{"compound": "NiTiSi", "space_group": "F-43m, #216", "method": "GGA-PBEsol", "elastic constant C44 [GPa]": 108.8, "Poisson's ratio (Hill average)": 0.254, "longitudinal speed of sound in a polycrystal [km/s]": 7.554, "transverse speed of sound in a polycrystal [km/s]": 4.336, "elastic Debye temperature [K]": 595.0}
{"compound": "AlPtNi", "space_group": "I4mm, #107", "method": "PET-OMat-S (machine-learned potential)", "elastic constant C44 [GPa]": 101.1, "Poisson's ratio (Hill average)": 0.345, "longitudinal speed of sound in a polycrystal [km/s]": 4.753, "transverse speed of sound in a polycrystal [km/s]": 2.312, "elastic Debye temperature [K]": 327.1}
{"compound": "Cd2SrSb2", "space_group": "P-3m1, #164", "method": "PET-OMAD-S (machine-learned potential)", "elastic constant C44 [GPa]": 9.63, "Poisson's ratio (Hill average)": 0.326, "longitudinal speed of sound in a polycrystal [km/s]": 3.165, "transverse speed of sound in a polycrystal [km/s]": 1.610, "elastic Debye temperature [K]": 173.7}
{"compound": "stishovite (SiO2)", "space_group": "P42/mnm", "method": "GGA-PBEsol", "elastic constant C44 [GPa]": 241.2, "Poisson's ratio (Hill average)": 0.210, "longitudinal speed of sound in a polycrystal [km/s]": 11.67, "transverse speed of sound in a polycrystal [km/s]": 7.074, "elastic Debye temperature [K]": 1170, "measured": "C44 = 252 GPa (stishovite (rutile structure), 298 K), Poisson's ratio = 0.217 (stishovite, 298 K, isotropic aggregate average from single-crystal elastic constants), longitudinal speed of sound = 11.78 km/s (stishovite, polycrystal, 298 K, ultrasonic interferometry), transverse speed of sound = 7.12 km/s (stishovite, polycrystal, 298 K, ultrasonic interferometry), Debye temperature = 1152 K (stishovite, 298 K)"}
{"compound": "Ga3NP2", "space_group": "P3m1, #156", "method": "PET-OMAD-S (machine-learned potential)", "elastic constant C44 [GPa]": 44.22, "Poisson's ratio (Hill average)": 0.283, "Vickers hardness (empirical estimate) [GPa]": 7.364, "longitudinal speed of sound in a polycrystal [km/s]": 5.897, "transverse speed of sound in a polycrystal [km/s]": 3.244, "elastic Debye temperature [K]": 418.4}
{"compound": "L12 Rh3Nb", "method": "GGA-PBE", "elastic constant C44 [GPa]": 181.5, "Poisson's ratio (Hill average)": 0.255, "longitudinal speed of sound in a polycrystal [km/s]": 6.319, "transverse speed of sound in a polycrystal [km/s]": 3.624, "elastic Debye temperature [K]": 488.8}
{"compound": "AgCuAl", "space_group": "P3m1", "method": "PET-OMAD-S (machine-learned potential)", "elastic constant C44 [GPa]": 52.65, "Poisson's ratio (Hill average)": 0.299, "longitudinal speed of sound in a polycrystal [km/s]": 4.875, "transverse speed of sound in a polycrystal [km/s]": 2.610, "elastic Debye temperature [K]": 355.3}
{"compound": "YZnPb", "space_group": "F-43m", "method": "LDA", "elastic constant C44 [GPa]": 13.97, "Poisson's ratio (Hill average)": 0.363, "longitudinal speed of sound in a polycrystal [km/s]": 3.252, "transverse speed of sound in a polycrystal [km/s]": 1.509, "elastic Debye temperature [K]": 177.0}
{"compound": "NbTaN2", "space_group": "P-6m2, #187", "method": "GGA-PBEsol", "elastic constant C44 [GPa]": 244.8, "Poisson's ratio (Hill average)": 0.219, "longitudinal speed of sound in a polycrystal [km/s]": 7.563, "transverse speed of sound in a polycrystal [km/s]": 4.536, "elastic Debye temperature [K]": 679.1}
{"compound": "Au", "space_group": "Fm-3m, #225", "system": "at a pressure of 4.5 GPa", "method": "GGA-PBEsol", "elastic constant C44 [GPa]": 44.25, "Poisson's ratio (Hill average)": 0.431, "longitudinal speed of sound in a polycrystal [km/s]": 3.494, "transverse speed of sound in a polycrystal [km/s]": 1.214, "elastic Debye temperature [K]": 161.2, "measured": "Au (Fm-3m) at ambient pressure: Poisson's ratio = 0.412 (from Voigt-averaged single-crystal constants), longitudinal speed of sound = 3.24 km/s (approximate), transverse speed of sound = 1200 m/s (293 K, hard drawn); Au (fcc, Fm-3m) at ambient pressure: C44 = 42 GPa, Debye temperature = 165 K (0 K, calorimetric)"}
{"compound": "HfZr3N4", "space_group": "I4/mmm", "method": "MACE-MPA-0 (machine-learned potential)", "elastic constant C44 [GPa]": 100.4, "Poisson's ratio (Hill average)": 0.289, "longitudinal speed of sound in a polycrystal [km/s]": 6.992, "transverse speed of sound in a polycrystal [km/s]": 3.807, "elastic Debye temperature [K]": 550.8}
{"compound": "TiZrC2", "space_group": "I41/amd", "method": "PET-MAD-S 1.6 (machine-learned potential)", "elastic constant C44 [GPa]": 147.8, "Poisson's ratio (Hill average)": 0.199, "longitudinal speed of sound in a polycrystal [km/s]": 8.667, "transverse speed of sound in a polycrystal [km/s]": 5.314, "elastic Debye temperature [K]": 767.9}